Formula	Space group	Method	Result
C3CaGa	#191	DFT (r2SCAN)	net magnetic moment 0.00 μB per atom
B9OsRe3Ru2	#156	DFT (r2SCAN)	bulk modulus 346 GPa
CaO3Ti	#33	DD-r²SCANH	excess of the least direct gap over the band gap by DD-r2SCANH 0.07 eV
Be4Te5Zn	#160	DFT (r2SCAN)	formation energy -0.47 eV per atom
Dy2Ni2PbSb	#115	r²SCAN, with independent particles	film's extinction coefficient k at 365 nm 1.82; film's refractive index n at 365 nm 3.21
PW	#194	DFT (r2SCAN)	bulk modulus 253 GPa
Cu2GaAlSe4	P2221	DFT (r2SCAN)	density 5.16 g/cm³; energy above competing phases 1 meV/atom; cohesive energy 3.70 eV/atom
AsAu2SbTe2	#14	r²SCAN+rVV10	formation energy -0.08 eV per atom